calcium cadmium copper oxide CaCdCu₄O₆ [No. 25]
functional: HSE12s
density of states within about 0.4 eV of the Fermi level: 0.208 states/eV per atom

Cd₂SiTe₄ [No. 121]
functional: r2SCAN+D3(BJ)-ATM
static dielectric constant: 10